Experiment gives Ti (phase not stated) a mean surface energy of 1.69 J/m² (at melting point). DFT-PBE predicts that the (111) surface of Ti [Fm-3m] (4.7 Å film) has a surface energy of 1.8 J/m².
DFT-PBE predicts that the (010) surface plane of BrLaSe [Pnma] (4.5 Å thick film) has a surface energy of 0.1 J/m².
DFT-PBE predicts that the (100) surface plane of CoGeIrSi [P2₁] (9.4 Å thick film) has a surface energy of 1.2 J/m².
PET-MAD-S 1.6 (machine-learned potential) gives the (001) surface of WMo2 [Fmmm] (6.7 Å film) a surface energy of 3.0 J/m².
DFT (r2SCAN) predicts that the (110) surface of rock-salt NaF [Fm-3m] (11.3 Å film) has a surface energy of 0.8 J/m².
Measurements on Ta (bcc, Im-3m) find a mean surface energy of 2.8 J/m². PET-OMat-S (machine-learned potential) predicts that the (001) surface plane of A15 Ta (5.9 Å thick film) has a surface energy of 2.5 J/m².
DFT-PBE gives the (112̄0) surface plane of AuNiSb₂ [P3̄m1] (8.4 Å thick film) a surface energy of 0.6 J/m².
DFT-PBEsol predicts that the (010) surface plane of MnP-type PdSi (3.4 Å thick film) has a surface energy of 1.5 J/m².
optB88-vdW gives the (100) surface of Nb2C [Pnma] (5.4 Å film) (remark: doubtful: it includes the strain energy of another functional's geometry) a surface energy of 3.2 J/m².
DFT-PBEsol predicts that the (010) surface plane of BiSSbTe₂ [Cm] (8.4 Å thick film) has a surface energy of 0.4 J/m².
SevenNet-l3i5 (machine-learned potential) gives the (110) surface of HfSnS4 [I41/a] (8.8 Å film) a surface energy of 0.2 J/m².
DFT-PBE gives the (11-20) surface of InAlN2 [P3m1] (8.3 Å film) (remark: doubtful: it includes the strain energy of another functional's geometry) a surface energy of 1.4 J/m².
AM05 gives the (001) surface plane of rock-salt NTi [Fm3̄m] (8.4 Å thick film) (remark: doubtful: it includes the strain energy of another functional's geometry) a surface energy of 1.5 J/m².
PET-OMAD-S (machine-learned potential) gives the (111) surface of vacancy-ordered double perovskite Rb2PdCl6 [Fm-3m] (17.1 Å film) a surface energy of 0.1 J/m².
PET-OMat-S (machine-learned potential) gives the (010) surface plane of CoGe₃Pd₂Ti₃ [Amm2] (22.9 Å thick film) a surface energy of 1.8 J/m².
r2SCAN+rVV10 gives the (110) surface plane of GeRu₂Zn [P4/mmm] (6.3 Å thick film) (remark: doubtful: it includes the strain energy of another functional's geometry) a surface energy of 2.0 J/m².
DFT (r2SCAN) gives the (110) surface plane of Ge₂NiRu [P4/mmm] (6.4 Å thick film) (remark: doubtful: it includes the strain energy of another functional's geometry) a surface energy of 0.8 J/m².
DFT-PBE gives the (101̄0) surface plane of N₃TaW₂ [P6̄2m] (12.9 Å thick film) (remark: doubtful: it includes the strain energy of another functional's geometry) a surface energy of 2.0 J/m².
DFT-PBE gives the (010) surface of Y2HfGeO7 [Cm] (9.3 Å film) (remark: doubtful: it includes the strain energy of another functional's geometry) a surface energy of 1.2 J/m².
In the lab, MgO (Fm-3m) shows a mean surface energy of 1.04 J/m² (powder, smoke particles, heat of solution). rigid-ion Morse (force field) gives the (112̄0) surface plane of h-MgO (5.3 Å thick film) a surface energy of 1.2 J/m².
As measured, In (I4/mmm) has a mean surface energy of 0.63 J/m² (generally measured just below melting point). DFT-PBEsol gives the (001) surface plane of fcc In (21.1 Å thick film) a surface energy of 0.5 J/m².
DFT (r2SCAN) predicts that the (100) surface plane of AgCuIn₄ [I422] (10.3 Å thick film) (remark: doubtful: it includes the strain energy of another functional's geometry) has a surface energy of 0.6 J/m².
DFT-PBE gives the (010) surface of BaN2 [C2/c] (8.7 Å film) (remark: doubtful: it includes the strain energy of another functional's geometry) a surface energy of 0.6 J/m².
DFT (r2SCAN) predicts that the (001) surface plane of MnP-type NiSi (5.6 Å thick film) has a surface energy of 2.0 J/m².
DFT-PBE gives the (100) surface of HfNbO4 [Pmmn] (7.1 Å film) a surface energy of 0.7 J/m².
Measurements on CV (Fm-3m) find a mean surface energy of 1.35 J/m². DFT-PBE gives the (001) surface plane of rock-salt CV (16.6 Å thick film) a surface energy of 1.2 J/m².
PET-OMAD-S (machine-learned potential) gives the (010) surface plane of Si₂TaTi [P6̄m2] (5.8 Å thick film) a surface energy of 2.0 J/m².
DFT-PBEsol gives the (100) surface plane of ordered Cd₀.₅Hg₀.₅S [Pmn2₁] (8.3 Å thick film) a surface energy of 0.3 J/m².
PET-OMat-S (machine-learned potential) gives the (100) surface of In2GaN3 [Cmc21] (5.2 Å film) a surface energy of 1.4 J/m².
DFT (LDA) predicts that the (11-20) surface of CoCuSn2 [P-3m1] (8.0 Å film) (remark: doubtful: it includes the strain energy of another functional's geometry) has a surface energy of 1.6 J/m².
WC gives the (110) surface of VFeSb [F-43m] (10.2 Å film) (remark: doubtful: it includes the strain energy of another functional's geometry) a surface energy of 2.2 J/m².
SevenNet-l3i5 (machine-learned potential) gives the (100) surface plane of Co₂NiSi₆ [I4/mmm] (5.6 Å thick film) a surface energy of 1.6 J/m².